Computed values

Sc<sub>4</sub>PtNi<sub>2</sub>Au in R-3m, #166 by SevenNet-0 (machine-learned potential) → B<sub>0</sub> 116 GPa
ZrPd<sub>2</sub>In(110) in P4/mmm, #123, slab thickness = 4.8 Å by GGA-PBEsol → WF 4.17 eV